DFT results

Formula, System, Functional, Remark, "Core-level Ga 2p3/2 binding energy (from the vacuum level of the adsorbate-free surface, calibrated to one measured line) [eV]"
clean β-Ga2O3(010) slab, "surface Ga atom (bonded to 4 O; 0.3 Å below the adsorbate-free surface's top heavy atom) beside intact adsorbed hexafluoroacetylacetone (enol), coverage 0.73 per nm²", PBEsol ΔSCF on r2SCAN+rVV10 geometries, "its lab check passed, but had no case like this; the surface is metastable, as it has a lower form; its calibration, in a metal, may not carry over; at best metastable, as a reacted form is lower; a bond of the surface opens", 1123.34
OH-terminated amorphous InGaZnO4 (6.9 OH nm⁻²), "surface Ga atom (bonded to 3 O, and to N of the adsorbate; 1.1 Å below the adsorbate-free surface's top heavy atom) beside the adsorbed product of the step O-H* + O-Hf(NMe2)3* → (O)2Hf(NMe2)2* + HNMe2 (earlier: Hf(NMe2)4 binds at O-H and loses NMe2 as HNMe2), coverage 0.86 per nm²", PBEsol ΔSCF on r2SCAN+rVV10 geometries, "its lab check passed, but had no case like this; one small patch, and a learned potential made the glass; the surface is metastable, as it has a lower form; its calibration, in a metal, may not carry over; the product may have lower forms", 1121.89